First-principles data

Within r2SCAN + transition-state theory, interstitial H in amorphous Ga2O3 (180-atom sample no. 6) (remark: a learned potential made the glass; the activation energy is too high, to judge by measurements) is found to have a log10 of the defect's diffusivity in cm²/s (charge +1, at 100 °C) of -23.3, a log10 of the defect's diffusivity in cm²/s (charge +1, at 200 °C) of -18.7, a log10 of the defect's diffusivity in cm²/s (charge +1, at 300 °C) of -15.8 and a log10 of the defect's diffusivity in cm²/s (charge +1, at 400 °C) of -13.7.

Within LC-ωPBE-D3(BJ)/SMD//B3LYP-D4, the aqueous cleavage of the Si-N bond of Si(NH2)2F-NHSiH3 (a cluster model of silicon nitride) by HF2⁻ (6 further explicit waters, etchant at 1 mol/L, associative path) (remark: this method missed its lab check; probably overstates the barrier, as another protonated group would leave first; ωB97M-V's Si-N barriers are far below those from measured etch rates) is found to have a Gibbs energy barrier at 25 °C (largest rise from the reactants or any minimum reached first) of 49.8 kJ/mol and a log10 of the Eyring rate per bond in s⁻¹ (25 °C, 1 mol/L of etchant) of 4.1.

Within RPBE//rev-vdW-DF2, the surface reaction Mo(CH₂CHCH₂)₂(ads) + O(ads) → Mo(CH₂CHCH₂)(ads) + CH₂CH(CH₂)O(ads) on Mo(110) (remark: this method puts whole depositions too far uphill) is found to have a reaction energy (each species adsorbed separately) of 2.13 eV.

Within RPBE//rev-vdW-DF2, H₂O adsorbed on Ru(101̄5) with an O precoverage of 13.3 nm⁻² (periodic surface cell of 1.35 square nanometres) (remark: the same calculation in rev-vdW-DF2 missed its lab check on clean surfaces; the layer rearranges into a higher form than its reference, and a lower one may exist; the search may have missed a lower arrangement of the layer) is found to have an adsorption energy (negative if bound) of 0.16 eV and a change in adsorption energy from the clean surface (positive if weaker) of 0.57 eV.

A surface O atom (bonded to 3 Ti, and to Zr of the adsorbate; 0.1 Å above the adsorbate-free surface's top heavy atom) beside intact adsorbed ZrCl4 on (111)-oriented TiN with O on every N site of the next growth layer and H attached to one of every three such O atoms (surface concentration Γ = 1.08 nm⁻²) was studied in r2SCAN on r2SCAN+rVV10 geometries (remark: an idealized termination), where its Bader charge of O (ground state) equals -1.34 e and its Bader charge of O (with the core hole, counting its charge) equals -0.85 e.

an isolated pair of neutral K and Zn atoms (lowest electronic state found, relative to the separate atoms) was studied in scalar-relativistic Hartree-Fock (remark: not checked against measurements), where its interaction energy (0.2 Å apart) equals 10645.9 eV, its interaction energy (0.25 Å apart) equals 6533.3 eV, its interaction energy (0.3 Å apart) equals 4201.8 eV, its interaction energy (0.35 Å apart) equals 2842.8 eV, its interaction energy (0.4 Å apart) equals 2016.2 eV and its interaction energy (0.45 Å apart) equals 1481.2 eV.

Within PBEsol ΔSCF on r2SCAN+rVV10 geometries, an O atom (bonded to H and C, and to Hf of the surface) of intact adsorbed hexafluoroacetylacetone (enol) on clean monoclinic HfO₂(1̄11) slab (surface concentration Γ = 0.76 nm⁻²) (remark: not checked against measurements; at best metastable, as a reacted form is lower) is found to have a core-level O 1s binding-energy shift (relative to O bonded to H and C in gaseous Hhfac) of -1.29 eV.

Within ωB97M-V//ωB97X-D3(BJ), gaseous FeS2⁻ (anion of: iron disulfide) is found to have a ground-state spin multiplicity of 6.

cubic Nb (space group Im3̄m) (fully relaxed (112)[1̄1̄1] shear deformation) was studied in DFT (r2SCAN) (remark: the structure may change to another form before the highest stress), where its distance between the Nb-Nb neighbours that the load stretches most (at 2.4% shear strain) equals 3.310 Å, its distance between the Nb-Nb neighbours that the load stretches most (at 3% shear strain) equals 3.311 Å, its distance between the Nb-Nb neighbours that the load stretches most (at 3.5% shear strain) equals 3.315 Å, its distance between the Nb-Nb neighbours that the load stretches most (at 5.2% shear strain) equals 3.337 Å, its distance between the Nb-Nb neighbours that the load stretches most (at 7% shear strain) equals 3.361 Å and its distance between the Nb-Nb neighbours that the load stretches most (at 10.5% shear strain) equals 3.419 Å.

gaseous HfF2(OH)2⁻ (doublet, anion of: difluorodihydroxohafnium) was studied in ωB97X-D3(BJ) (remark: the ion is at best metastable), where its shortest Hf-F distance (center to ligand) equals 1.978 Å, its longest Hf-F distance (center to ligand) equals 2.013 Å, its Hf-O distance (center to ligand) equals 2.019 Å, its F-Hf-F angle equals 173 degrees, its smallest F-Hf-O angle equals 89 degrees and its largest F-Hf-O angle equals 94 degrees.

Within HSE06-D3//r2SCAN+rVV10, ZnEt2 adsorbed on amorphous Al2O3 with 7.2 F per nm² (coverage 0.45 per nm², intact) (remark: not checked against measurements; one small patch, and a learned potential made the glass; the surface is metastable, as it has a lower form; at best metastable, as a reacted form is lower in r2SCAN+rVV10; a bond of the surface opens) is found to have an adsorption energy (negative if bound) of -1.06 eV.

Within rev-vdW-DF2, Ir(EtCp)(cod) adsorbed on Ir(111) precovered with 5.0 O per nm² (1.61 nm² cell, cod: 1,5-cyclooctadiene) is found to have a shortest bond from adsorbate C to surface Ir of 2.26 Å, a longest C-C bond length within the adsorbate of 1.54 Å and a longest Ir-C bond length within the adsorbate of 2.35 Å.